With PBEsol+U, we obtain for a neutral V vacancy (site 2 of 2) in YInV2O8 in I-4 (24-atom cell) a calculated gap between filled and empty levels of 0.000 eV.
Calculations on the Bi_Si defect in C1 Hf2 Si1 in Pmn2_1, No. 31 (on 1 of 8 sublattice sites) with optB88-vdW yield a density of states within about 0.4 eV of the Fermi level of 0.468 states/eV per atom.
With HSE06, we obtain for a sheet of Re1 Se4 V1 a calculated band gap of 1.5 eV.
Calculations on the Cl_Se defect (site 1 of 2) in Se2 Te4 Ti3 in P3m1, No. 156 (on 1 of 8 sublattice sites) with SevenNet-l3i5 (machine-learned potential) (remark: doubtful: it includes the strain energy of another functional's geometry) yield a substitution energy of -0.4 eV.